First-principles data

Compound, System, Theory, Remark, "Lattice thermal conductivity suppression (1 − κ_L/κ_L,0) at 300 K [%]", Extra thermal resistivity at T = 300 K [m K/kW]
beta-SiC, "Cd substitutional on C (Cd_C), defect charge +1, spin moment 3 μ_B, concentration 1·10²⁰ cm⁻³, neglecting scattering by free electrons and holes", HSE06 (partly with r²SCAN force constants) + T-matrix and Boltzmann transport, "the same calculation in r2SCAN missed its lab check on dopants that give free carriers; the defect's scattering is probably a little low; leaves out scattering by the defect's spin or reorientation; may not be converged in the phonon mesh; from a small supercell, whose images affect the defect strongly", 66, 3.6